Computed values

Task: estimate the rVV10 result for Zr2SSeTe2 (R3m) (remark: doubtful: the gap is so narrow that the bands may be inverted).
Answer: electron effective mass 0.92 m_0

Task: estimate the PET-MAD-S 1.6 (machine-learned potential) result for CrLu2O6 (No. 121) (shear strain of +3% between the [110] and [001] directions).
Answer: strain energy Es 0.572 meV/atom and τ_shear 0.391 GPa

Task: estimate the vdW-DF3-opt2 result for 1T-PtS2 (P-3m1) (+1.12% shear strain between [1-100] and [0001]) (remark: doubtful: it relaxed to a cell whose proportions differ from the given one's by over 8%).
Answer: calculated Eg (direct) 0.619 eV

Task: estimate the BEEF-vdW result for CSi6Sn (No. 8).
Answer: formation energy from the elements 0.2 eV/atom